At the r2SCAN+rVV10 level, the Ga_In + In_Ga antisite pair in monoclinic InGa2Sb3 (space group Cc) (charge: 0) shows a total energy change on exchanging the positions of two nearby atoms of 0.03 eV.